First-principles data

3.12 cat.% Ge-doped tetragonal Hf$_{0.5}$Zr$_{0.5}$O$_{2}$ (P42/nmc) with 1.56% uncompensated O vacancies per O site, σ = 0, single SQS configuration, Zr$_{16}$Hf$_{15}$GeO$_{63}$ by r2SCAN+rVV10 (remark: the tetragonal cell is distorted, and is tetragonal only on average; the atoms moved further after the cell was relaxed, which leaves some stress) → ρ 8.142 g/cm3, effective polar phonon wavenumber 239 cm-1